DFT results

With r2SCAN ΔSCF on r2SCAN+rVV10 geometries, we obtain for an N atom (bonded to N, and to Ru of the surface) of intact adsorbed N2 on bare RuAl (110) substrate (at a coverage of 1.00/nm²) (remark: not checked against measurements) a N 1s binding energy shift relative to N bonded to N in gas-phase N2, after adding the work function of the adsorbate-free surface of -4.83 eV, a nitrogen 1s binding energy shift excluding final-state relaxation (measured from N bonded to one neighbouring N in N2 vapour, aligned to the vacuum level by adding the adsorbate-free work function) of 0.58 eV and a final-state contribution ΔE_final to the N 1s BE shift from N bonded to a neighboring N in gaseous N2 (vacuum-referenced by adding the adsorbate-free surface's work function) of -5.41 eV.
Calculations on an N atom (in C6H18HfN3; bonded to 2 C and Hf; accepting an H bond from O; one of 3 alike) of the adsorbed product of the step O-H* + Hf(NMe2)4 → O-Hf(NMe2)3* + HNMe2 on 4H-SiC(0001), with one OH on each top Si atom (coverage 1.02 per nm²) with PBEsol ΔSCF on r2SCAN+rVV10 geometries (remark: not checked against measurements; an idealized termination; the product may have lower forms) yield a N 1s ΔBE (ref.: N bound to 2 C and 1 Hf in gaseous Hf[N(CH3)2]4) of -0.66 eV.
With r2SCAN ΔSCF, we obtain for a substitutional indium impurity at the aluminum site (In_Al) in wurtzite aluminium nitride in No. 186 (charge 0, atom: N with 3 Al at 1.86 to 1.88 Å and 1 In at 2.09 Å, 2.1 Å from the defect) (remark: such values missed their lab check) a N 1s BE shift vs. pristine crystal of -0.15 eV, an initial-state contribution to the N 1s core-level shift relative to the perfect crystal of 0.04 eV and a ΔEB(N 1s) due to final-state effects (vs. the pristine host) of -0.19 eV.
Calculations on an N atom (in C4H14N3Zr; bonded to 2 C and Zr; one of 2 alike) of the adsorbed product of the step N-Zr(NMe2)3* + NH3 → N-Zr(NH2)(NMe2)2* + HNMe2 (earlier: Zr(NMe2)4 binds at N-H and loses NMe2 as HNMe2) on NH2/NH-terminated β-Si3N4(0001) with 6.0 NH2 nm⁻² and 6.0 NH nm⁻² (at a coverage of 0.67/nm²) with r2SCAN ΔSCF on r2SCAN+rVV10 geometries (remark: not checked against measurements; the product may have lower forms) yield a ΔEb(N 1s) vs. gas-phase Zr[N(CH3)2]4 (N bonded to 2 C and Zr) of -1.71 eV, a N 1s core-level shift excluding final-state screening (vs. N coordinated to 2 C and one Zr in Zr(NMe2)4 gas) of -0.92 eV and a final-state (screening) part of the N 1s shift (relative to N bonded to 2 C and Zr in gaseous Zr(NMe2)4) of -0.79 eV.
With HSE06 ΔSCF on r2SCAN+rVV10 geometries, we obtain for an N atom (in C4H14N3Zr; bonded to 2 C and Zr; one of 2 alike) of the adsorbed product of the step O-Zr(NMe2)3* + NH3 → O-Zr(NH2)(NMe2)2* + HNMe2 (earlier: Zr(NMe2)4 binds at O-H and loses NMe2 as HNMe2) on α-cristobalite SiO2(101) slab with single (Q3) silanols at a coverage of 4.9 nm⁻² (at a coverage of 0.61/nm²) (remark: not checked against measurements; the product may have lower forms) a ΔEb(N 1s) vs. gas-phase Zr[N(CH3)2]4 (N bonded to 2 C and Zr) of 0.16 eV.
With HSE06 ΔSCF on r2SCAN+rVV10 geometries, we obtain for an N atom (bonded to 2 C and Si; accepting an H bond from O) of intact adsorbed SiH(NMe2)3 on a-InGaZnO4 (6.9 OH/nm²) (at a coverage of 0.86/nm²) (remark: not checked against measurements; one small patch, and a learned potential made the glass; the surface is metastable, as it has a lower form; at best metastable, as a reacted form is lower) a N 1s core-level shift (CLS) referenced to N with 2 C and one Si as bonded neighbors in the free tris(dimethylamino)silane (3DMAS) molecule of -0.44 eV.
With r2SCAN ΔSCF on r2SCAN+rVV10 geometries, we obtain for an N atom (bonded to H and 2 C, and to Si of the surface) of intact adsorbed HNEtMe on bare Si(100), with buckled dimers (p(2×2)) (coverage 0.85 per nm²) (remark: not checked against measurements) a core-level N 1s binding-energy shift (relative to N bonded to H and 2 C in gaseous HNEtMe) of 1.56 eV, an initial-state part of the N 1s shift (relative to N bonded to H and 2 C in gaseous HNEtMe) of 4.04 eV and a final-state (screening) part of the N 1s shift (relative to N bonded to H and 2 C in gaseous HNEtMe) of -2.48 eV.
With PBEsol ΔSCF on r2SCAN+rVV10 geometries, we obtain for an N atom (in N2; bonded to N) of reacted N2O (split into N2 (on Co) and O (on Co)) on clean Co(0001) surface (at a coverage of 1.19/nm²) (remark: not checked against measurements; other products may be lower) a core-level N 1s binding-energy shift (relative to N bonded to N and O in gaseous N2O, after adding the adsorbate-free surface's work function) of -8.39 eV.
Calculations on an N atom (bonded to 3 Al at 1.91 to 1.95 Å and 1 Ga at 1.97 Å; 3.5 Å into the Al0.25Ga0.75N from the interface at the N face (000-1) of Al0.25Ga0.75N) in a stack of Al2O3-on-Al0.25Ga0.75N heterostructure with (0001) substrate orientation with PBEsol ΔSCF on HSE06 geometries (remark: atoms' shifts narrowly missed their lab check; one small model of the interface; the glass has partly ordered) yield a N 1s core-electron binding energy shift (ΔCEBE), with the Al0.25Ga0.75N interior average set to zero of -0.11 eV, a ΔEB(N 1s, initial state) relative to the Al0.25Ga0.75N interior mean of -0.36 eV and a final-state part of the N 1s CLS (vs. Al0.25Ga0.75N interior mean) of 0.25 eV.
With PBEsol ΔSCF on r2SCAN+rVV10 geometries, we obtain for an N atom (in C7H12HfNO; bonded to 2 C and Hf, and to Zr of the surface) of the adsorbed product of the step O-Hf(C5H5)(NMe2)2* + H2O → O-Hf(C5H5)(NMe2)(OH)* + HNMe2 (earlier: HfCp(NMe2)3 binds at O-H and loses NMe2 as HNMe2) on OH-terminated m-ZrO2(-111) (4.5 bridging OH nm⁻²) (at a coverage of 0.75/nm²) (remark: not checked against measurements; the product may have lower forms) a N 1s binding energy shift vs. N bound to 2 C and Hf in HfCp(NMe2)3 vapor of -0.11 eV.
Calculations on a vacant oxygen site (Va_O) in sinoite (disilicon dinitride oxide) (charge -2, atom: N with 3 Si at 1.67 to 1.77 Å, 2.8 Å from the defect) with r2SCAN ΔSCF (remark: such values missed their lab check) yield a N 1s BE shift vs. pristine crystal of -2.64 eV, an initial-state contribution to the N 1s core-level shift relative to the perfect crystal of -2.15 eV and a ΔEB(N 1s) due to final-state effects (vs. the pristine host) of -0.49 eV.
Calculations on an N atom (in C6H18HfN3; bonded to 2 C and Hf, and to Hf of the surface; one of 2 alike) of reacted Hf(NMe2)4 (split into C6H18HfN3 (on Hf and O) and C2H7N (with H from the slab, with no bond to the surface)) on (-111)-oriented monoclinic HfO2 after surface hydroxylation (2.3 × 10¹⁴ terminal and 2.3 × 10¹⁴ bridging OH groups/cm²) (at a coverage of 0.76/nm²) with PBEsol ΔSCF on r2SCAN+rVV10 geometries (remark: not checked against measurements; other products may be lower) yield a N 1s ΔBE (ref.: N bound to 2 C and 1 Hf in gaseous Hf[N(CH3)2]4) of 0.07 eV.